Computed values

[r²SCAN] ordered TiSe0.5S0.5 in P-6m2, m/n superlattice, m = 3, n = 3: electronic density of states near the Fermi level (within about 0.4 eV) = 0.297 states/eV per atom
[HSE06] ordered CuCNSe0.5S0.5 in Pm, m/n superlattice, m = 1, n = 1: mean nearest-neighbor distance dNN(S) = 1.666 Å, mean nearest-neighbor distance dNN(Se) = 1.818 Å
[r²SCAN] ZnPd3Cu2 in P-3m1: ρ = 10.52 g/cm³, mean nearest-neighbour distance = 2.582 Å, cell length a = 4.236 Å, lattice constant c = 5.198 Å, average distance d_avg from Zn to the 8 nearest atoms = 2.593 Å
[r²SCAN] GaZnPd4Zr2 in P-3m1, m/n superlattice, m = 1, n = 1: electronic density of states near the Fermi level (within about 0.4 eV) = 0.546 states/eV per atom